Task: estimate the HSE06 result for monoclinic AlLaSSe in Pm (remark: doubtful: it includes the strain energy of another functional's geometry).
Answer: energy of mixing from LaAlSe2 and LaAlS2 in the P21/m structure 14.05 meV/atom